DFT results

Calculations on the Se–Ba pair (neutral atoms, isolated) (head-on approach along the lowest potential curve found, at the stated c.m. energy) with scalar-relativistic LDA (remark: not checked against measurements) yield a distance of closest approach r_0 at E = 1000 eV of 0.682 Å and a distance of closest approach r_0 at E = 3000 eV of 0.4796 Å.
With scalar-relativistic MP2, we obtain for an isolated pair of neutral Mg and Rh atoms (lowest electronic state found, head-on collision, by centre-of-mass energy) (remark: not checked against measurements) a distance of closest approach r_0 at E = 1 eV of 1.777 Å, a distance of closest approach r_0 at E = 3 eV of 1.670 Å, a distance of closest approach r_0 at E = 10 eV of 1.469 Å, a distance of closest approach r_0 at E = 30 eV of 1.234 Å, a distance of closest approach r_0 at E = 100 eV of 0.976 Å and a distance of closest approach r_0 at E = 300 eV of 0.735 Å.
Calculations on the aqueous cleavage of the Si-H bond of Si-H at a corner of a ten-atom cage cut from silicon and capped with H, as on a (111) face (a cluster model of silicon) by water (3 further explicit waters, in pure water, associative path) with LC-ωPBE-D3(BJ)/SMD//B3LYP-D4 (remark: this method missed its lab check; the change with temperature is unreliable) yield a lg(k/s⁻¹) per bond from Eyring theory in pure H2O at 80 °C of -11.1 and a lg(k/s⁻¹) per bond from Eyring theory in pure H2O at 160 °C of -8.3.
Calculations on a Mn atom occupying a C lattice site in 4H-carborundum (P6₃mc) (on the 2a site with 4 Si neighbours at a mean 1.89 Å) with r²SCAN yield a Mn site-projected magnetic moment inside the PAW augmentation sphere, defect charge 0 of 1.14 μ_B.
With r²SCAN+rVV10, we obtain for the reaction Ge2H6(g) + H* → GeH3* + GeH4(g) (exchange with a surface group; the molecule's Ge atom gives one of its own H atoms to the leaving group, and takes the surface's) at a surface Si atom on hydrogen-terminated Si(001)-2×1 surface, in-plane strain +1.5% (positive = tensile) (2.44 nm² simulation cell) a formed Ge-Si bond length in the final state (FS) of 2.37 Å and a formed Ge-H bond length in the final state (FS) of 1.53 Å.
With rev-vdW-DF2, we obtain for the reaction CoCl* + H* → Co* + HCl* on Si-terminated CoSi2(111) precovered with 8.1 Cl per nm² (1.12 nm² cell) (remark: this method missed its lab check on clean surfaces' barriers; the layer rearranges into a higher form than its reference, and a lower one may exist; the surface itself rearranges; only an estimate, as no saddle converged) an E_a relative to separately adsorbed reactants of 1.16 eV.
Calculations on rutile TiO2 with 2 Y for Ti and 1 O vacancy in 8 formula units (lowest arrangement found, (110) film clamped to the lattice of SnO2, space group Imm2, the ideal rutile cell's axes a ≤ b, single domain at 0 K and fixed strain) with DFT-LDA (remark: the same calculation in r2SCAN+rVV10 missed its lab check; for one orientation of the dopants; undoped rutile TiO2 comes out much too soft) yield a minimum principal static relative permittivity of 14.4, a middle eigenvalue of the static dielectric tensor of 62.2 and a maximum principal static relative permittivity of 62.4.
With HSE, we obtain for Be_{Al} in α-Al2O3 (No. 167) (net charge +3, off-centre Be in the optimised geometry) an on-site spring constant k_min of beryllium in the most compliant direction of 12.5 eV/Å², an intermediate principal on-site spring constant k_mid of beryllium of 16.1 eV/Å² and a largest eigenvalue of the on-site force-constant matrix of Be of 26.9 eV/Å².
With transition-state theory on r²SCAN+rVV10, we obtain for tetrakis(dimethylamido)hafnium adsorbed on a full inhibitor layer of aniline (bound by aniline + OH* → C6H6N* + H2O; 4.2 per nm²), less one molecule per cell, on amorphous HfO2 with 6.7 OH/nm² (1.19 nm² periodic slab model) (remark: not checked against measurements; one patch of a glass that a learned potential made; with estimated vibrations) a molecular desorption activation energy from the local Arrhenius slope at 250 °C of 0.82 eV, a base-10 logarithm of the Arrhenius A factor for non-dissociative desorption in s⁻¹ at 250 °C of 19.1, a log10 of the molecular desorption rate constant in s⁻¹ at 150 °C of 9.3, a log10 of the molecular desorption rate constant in s⁻¹ at 250 °C of 11.2 and a log10 of the molecular desorption rate constant in s⁻¹ at 350 °C of 12.5.
Calculations on Cl_{O} in monoclinic ZrO2 (No. 14) (charge +1, on the O site with 3 Zr at 2.05 to 2.16 Å, atom: Zr with 6 O at 2.04 to 2.25 Å and 1 Cl at 2.63 Å, 2.6 Å from the defect) with r²SCAN ΔSCF (remark: such values missed their lab check, which had only other elements) yield a Zr 3d core-level shift relative to the perfect crystal of 0.33 eV, an initial-state contribution to the Zr 3d core-level shift relative to the perfect crystal of 0.40 eV and a screening contribution to the Zr 3d binding-energy shift with respect to the pristine crystal of -0.07 eV.
Calculations on the gas-phase dissociative ionization e⁻ + ZnMe(OtBu) → Zn(OtBu) + CH3⁺ + 2 e⁻ with B2GP-PLYP-D3(BJ)//ωB97X-D3(BJ) (remark: not checked against measurements) yield a 0 K thermochemical limit for the reaction of 12.93 eV.
Calculations on Ru at an Ti site in a-TiSi (mean of the per-site values) with PBEsol on r²SCAN geometries (remark: not checked against measurements; a learned potential made the glass) yield a substitutional defect formation energy (bulk Ru and bulk Ti reservoirs) of 0.36 eV.
Calculations on an In atom (bonded to 6 O at 2.10 to 2.27 Å) in amorphous In2O3 (a-In2O3) (pristine structure from quench run 2) with r²SCAN with semicore states (remark: such values missed their lab check, which had only other elements; a learned potential made the glass; the sign means little, as η is near 1) yield a ¹¹⁵In quadrupolar coupling constant C_Q of -161 MHz.
Calculations on Al on Si's site next to C on Si's site in beta-Si3N4 (P63/m) (charge 0, spin 1/2, about C1 symmetry, nucleus: N with 2 Si at 1.72 Å, with the most spin) with HSE yield a principal component of A(¹⁴N) with the smallest absolute value of -10.8 MHz, an intermediate-magnitude principal value of the ¹⁴N hyperfine tensor of -11.5 MHz, a principal ¹⁴N hyperfine coupling constant of largest magnitude of 97.4 MHz and a core-polarization correction to the ¹⁴N Fermi-contact hyperfine coupling of -35.8 MHz.
Calculations on a C atom (in a molecule with no bond to the surface; bonded to 3 H and N; one of 8 alike) of intact adsorbed Zr(NMe2)4 on amorphous SiO2 surface with Si-CH3 species at an areal density of 4.1 nm⁻² (adsorbate coverage of 0.69 per nm²) with r²SCAN ΔSCF on r²SCAN+rVV10 geometries (remark: its lab check passed, but had no case like this; one small patch, and a learned potential made the glass) yield a C 1s BE (vs. E_vac of the adsorbate-free surface, one-point calibration to experiment) of 290.17 eV.
With HSE06+rVV10 on r²SCAN+rVV10 geometries, we obtain for free-standing h-BN monolayer with one B vacancy, the 3 atoms bordering it swapped for O, plus one Pd adatom (remark: the same calculation in r2SCAN+rVV10 missed its lab check) a depth of the deepest binding site below the free-atom energy (positive if bound) of 1.01 eV, a saddle-point energy for passing through, measured from the free-atom limit of 1.67 eV, an energy at the most stable site relative to an adatom on the pristine sheet of -0.02 eV and a transition-state energy for passing through the sheet, relative to an adatom on the pristine sheet of 2.66 eV.
With DFT-LDA, we obtain for a parallel bilayer of MoS2 in AbA BcB stacking (at +2% biaxial strain, sites lettered from the bottom, anions in capitals) (remark: not checked against measurements) a van der Waals gap (distance between facing atomic planes) of 2.851 Å, an electrostatic potential of the top vacuum region relative to the bottom one of -93.6 mV, a rigid-layer shear (C) mode frequency of 26.5 1/cm, a layer-breathing mode (LBM) frequency for rigid layers of 39.2 1/cm, a valence band splitting at the K point (top two bands) of 104 meV and an electrostatic potential offset Δφ of the upper layer relative to the lower (averaged over atomic positions) of -91.5 mV.
With ωB97M-V//r²SCAN+rVV10, we obtain for the reaction Al(NMe3)* + 3 F* → AlF3(NMe3)(g) at the added Al atom (originally bonded to 5 F) on alpha-AlF3 (01-12) slab with one surplus AlF3 formula unit on the surface (in-plane supercell area: 1.92 nm2) (remark: not checked against measurements; a state may be metastable) an etch product desorption energy of 2.53 eV.
With RPBE-D3//r²SCAN+rVV10, we obtain for SiH3Cl on H-terminated Si0.5Ge0.5(100)-(2×1), with one H per dimer atom (coverage 0.82 × 10¹⁴ cm⁻², molecular state) (remark: not checked against measurements; one random arrangement of the alloy) an adsorption energy, defined as E(adsorbate/surface) − E(surface) − E(free adsorbate) of -0.26 eV.
With rev-vdW-DF2, we obtain for CH2NH2(a) → CHNH2(a) + H(a) on CoAl(110)-Al/Co (remark: this method missed its lab check) an E_TS − E_IS, with the adsorbed reactant as initial state of 0.21 eV.
With TASK on r²SCAN geometries, we obtain for the 4H polytype of SiC (P6₃mc) with germanium substituted for 2.08% of its silicon atoms (1.0×10²¹ dopants per cm³) (neutral dopant in a periodic supercell, hexagonal site with 4 C neighbors, undoped r2SCAN lattice parameters, 3m site symmetry, without SOC) (remark: not checked against measurements; another form is close in energy, and other methods may prefer it) a calculated occupied–unoccupied gap of the doped cell on the sampled k-grid of 2.955 eV.
With r²SCAN, we obtain for Ge_{Ni} in fluorite-type NiSi2 (remark: not checked against measurements) an Ω_rel of 15.8 Å3, a rate of change of formation energy with (001) in-plane biaxial tensile strain of -97 meV/% and a dE_f/dε (uniaxial stress ∥ [100], tensile ε > 0) of -29 meV/%.
With r²SCAN, we obtain for an O atom (neighbours In at 2.13 Å (which has 6 O), In at 2.17 Å (5 O), In at 2.19 Å (5 O), In at 2.27 Å (6 O); 3.29 Å from the defect) at an O vacancy holding one H (charge 0; as H on metal; the missing O was bonded to 4 In; nearest metals In at 1.9 Å, In at 2.0 Å, In at 2.4 Å, In at 3.8 Å and In at 3.8 Å) in amorphous indium-gallium oxide (3:1 In:Ga) (remark: a learned potential made the glass; it may ionize in a larger cell; this form is never the stable one in HSE06) a spin-up minus spin-down s-electron count in the atomic PAW sphere of 0.005 electrons and a n_p↑ − n_p↓ within the atomic PAW sphere of 0.034 electrons.
With ωB97M(2)//PBE0-D3(BJ), we obtain for the gas-phase reaction Ba(dmap)2 → Ba(dmap) + dmap (dmap: 1-dimethylamino-2-propoxo) (remark: not checked against measurements) a bond strength as the dissociation enthalpy at T = 298 K of 431.5 kJ/mol.
With LAK on r²SCAN geometries, we obtain for an O atom (bonded to 2 In and 1 Ga; to 3 In and 1 Ga without the defect; 1.92 Å from the defect) at an O vacancy (charge +2; the missing O was bonded to 2 In, 1 Ga and 1 Zn; nearest metals In at 2.1 Å, In at 2.3 Å, Ga at 2.4 Å, Zn at 2.9 Å and Ga at 3.3 Å) in amorphous In-Ga-Zn-O (In:Ga:Zn = 3:1:2) (remark: such values missed their lab check; a learned potential made the glass; includes a lasting rearrangement of the glass) a ¹⁷O C_Q of 3.76 MHz.
Calculations on charge-compensated Al-doped tetragonal ZrO2 (P42/nmc) with Al on 6.25% of cation sites and vacancies on 1.56% of O sites (in-plane lattice fixed to the polar phase's (111) plane at -2% biaxial strain, most stable orientation of this phase, one Zr30Al2O63 special quasirandom structure) with r²SCAN (remark: not checked against measurements; the tetragonal cell has distorted in this method) yield a shortest pseudocubic lattice parameter of 5.088 Å, a median of the three pseudocubic lattice parameters of 5.093 Å and a longest edge of the pseudocubic cell of 5.252 Å.
Calculations on strontium-doped HfO2, antipolar orthorhombic phase (Pbca), 9.38% of cation sites doped, 4.69% of oxygen sites vacant as compensation (zero stress, one Hf29Sr3O61 special quasirandom structure (SQS)) with HSE06 on r²SCAN+rVV10 geometries (remark: not checked against measurements) yield a calculated VBM–CBM gap (counting any defect levels) of 5.6 eV.
Calculations on the reaction of TaBr5 with HCOOH to form Ta(HCOO)Br4 and HBr in the gas phase with ωB97M-V//ωB97X-D3(BJ) (remark: this method missed its lab check on transition metals' reaction enthalpies) yield an enthalpy of reaction at 298 K of -28.0 kJ/mol, a Gibbs free energy of reaction at 100 °C and 1 bar of -18.7 kJ/mol, a Gibbs free energy of reaction at 200 °C and 1 bar of -16.5 kJ/mol, a Gibbs free energy of reaction at 300 °C and 1 bar of -14.4 kJ/mol and a Gibbs free energy of reaction at 400 °C and 1 bar of -12.5 kJ/mol.
Calculations on an O atom (bonded to 2 Ga and 1 Zn; 3.44 Å from the defect) at an O vacancy holding two H (charge 0; as two H on metals; the missing O was bonded to 3 Ga; nearest metals Ga at 1.8 Å, Ga at 2.0 Å, Ga at 2.4 Å, Ga at 2.8 Å and Zn at 3.2 Å) in amorphous In-Ga-Zn-O (In:Ga:Zn = 1:4:1) with HSE06 on r²SCAN geometries (remark: such values missed their lab check; a learned potential made the glass) yield a ¹⁷O C_Q of 5.13 MHz.
With r²SCAN, we obtain for tetragonal (P42/nmc) HfO2 with Al on 6.25% of the cation sites and compensating vacancies on 1.56% of the O sites (clamped to the polar phase's (001) plane at -3% biaxial strain, in its own lowest orientation, one quasi-random Hf30Al2O63 cell) (remark: the same calculation in r2SCAN+rVV10 missed its lab check; the tetragonal cell is distorted, and is tetragonal only on average) a total energy relative to the ferroelectric orthorhombic (Pca2_1) film of -3.8 meV per formula unit.
With GGA-PBEsol, we obtain for anatase TiO2 ((001) film at -3% biaxial strain, space group I41/amd, the ideal anatase cell's axes a ≤ b) (remark: the same calculation in PBEsol on the r2SCAN+rVV10 structure missed its lab check) an ε_∞ along a of 6.75, a clamped-ion permittivity along the b axis of 6.75 and a cc component of the high-frequency dielectric tensor ε_∞ of 6.07.
Calculations on an O atom (bonded to 4 In; 3.77 Å from the defect) at an O vacancy (charge +2; the missing O was bonded to 4 In; nearest metals In at 2.3 Å, In at 2.3 Å, In at 2.5 Å, In at 2.6 Å and Ga at 3.7 Å) in amorphous In-Ga-Zn-O (In:Ga:Zn = 4:1:1) with HSE06 on r²SCAN geometries (remark: such values missed their lab check; a learned potential made the glass) yield a ¹⁷O C_Q of -1.00 MHz.